Task: estimate the transition-state theory on r2SCAN+rVV10 result for acetylacetone (enol) adsorbed on pristine Co(0001) (A = 0.84 nm² per cell).
Answer: Arrhenius Ea for molecular desorption at 250 °C 1.31 eV, log10 of the prefactor of molecular desorption in s⁻¹ at 250 °C 19.0, log10 of the first-order rate constant for molecular desorption in s⁻¹ at 150 °C 3.4, log10 of the first-order rate constant for molecular desorption in s⁻¹ at 250 °C 6.4, log10 of the first-order rate constant for molecular desorption in s⁻¹ at 350 °C 8.4 and log10 of the first-order rate constant for molecular desorption in s⁻¹ at 450 °C 9.8